With r²SCAN + spin-orbit coupling, we obtain for electrons in YAsSe (space group Pnma) (remark: The undoped crystal's own electrons and holes change the coefficient by 10 μV/K or more up to 10¹⁹ per cm³ at 300 K, up to 10¹⁹ at 600 K and up to 10²⁰ at 900 K, and the second set's often at heavier doping and lower temperature too. Those values hang on the gap, and on giving electrons and holes the same relaxation time. r2SCAN usually makes a gap too narrow. HSE06 gives these bands a gap of 0.10 eV) a thermoelectric power at 900 K and a carrier density of 1e+18 cm⁻³ of -118 uV/K, a thermoelectric power at 900 K and a carrier density of 1e+19 cm⁻³ of -130 uV/K, a thermoelectric power at 900 K and a carrier density of 1e+20 cm⁻³ of -154 uV/K and a thermoelectric power at 900 K and a carrier density of 1e+21 cm⁻³ of -62 uV/K.
Calculations on the lanthanum 3d5/2 core state in alpha-ThSi2-type lanthanum disilicide with HSE06 yield a binding energy E_B (E_F = 0) of 826.72 eV.
With r2SCAN, we obtain for Np(PO4)F (space group P21/c, monoclinic) a vibrational free energy at 50 K of 79 meV atom⁻¹, a vibrational free energy at 100 K of 77 meV atom⁻¹, a vibrational free energy at 200 K of 67 meV atom⁻¹, a vibrational free energy at 298 K of 50 meV atom⁻¹, a vibrational free energy at 600 K of -37 meV atom⁻¹ and a vibrational free energy at 1000 K of -204 meV atom⁻¹.
Calculations on conduction-band electrons in tricalcium tungstate (space group R-3, rhombohedral) with r²SCAN + spin-orbit coupling yield a thermoelectric power at 600 K and a carrier density of 1e+18 cm⁻³ of -738 uV/K, a thermoelectric power at 600 K and a carrier density of 1e+19 cm⁻³ of -539 uV/K, a thermoelectric power at 600 K and a carrier density of 1e+20 cm⁻³ of -341 uV/K and a thermoelectric power at 600 K and a carrier density of 1e+21 cm⁻³ of -144 uV/K.
With r²SCAN+rVV10, we obtain for NbS2Br2 (space group C2/m) a u_rms(Br) along a at 298 K of 0.107 Å, a root mean square displacement (RMSD) of Br along the crystallographic b axis at 298 K of 0.111 Å and a u_rms,∥c(Br, 298 K) of 0.114 Å.
With r2SCAN, we obtain for Mg3Sn (space group P63/mmc, hexagonal) (remark: without LO-TO splitting) a top zone-centre optical mode of 260 1/cm.
With r2SCAN, we obtain for YAB (YAl3(BO3)4) (space group R32) (at 600 K) a median mean free path of heat-carrying phonons of 6.7 nm, a κ-weighted median phonon speed of 3.5 km s⁻¹ and a median phonon scattering time for heat-carrying modes of 1.9 ps.
Calculations on C4H4AgF4N2NbO (space group Cmce, orthorhombic) with HSE06 yield an ε_∞ of 2.75, an optical index n of 1.66, an optical birefringence of 0.098, a reflectivity below the band gap of 0.061 and an optical polarizability of 17.6 Å³ per formula unit.